DFT results

According to r2SCAN with HSE06 band edges, fluorine incorporated on the phosphorus sublattice in cubic InAl3P4 (space group P-43m, no. 215) (an ordered alloy, with the pure elements as reservoirs) (remark: not checked against measurements) has a formation energy with the Fermi level at midgap of -1.52 eV and a defect charge state q (E_F at midgap) of 0.00 e.